{"formula": "diffusion of Ir along the (10-12)[1-210] symmetric tilt GB in hcp Ru", "xc": "RPBE", "remark": "the same calculation in r2SCAN missed its lab check", "energy penalty for substitutional occupancy by Ir relative to its most stable state there [eV]": 0.00, "energy of substitutional Ir paired with an Ru-site vacancy, relative to the lowest-energy Ir state there [eV]": 1.43}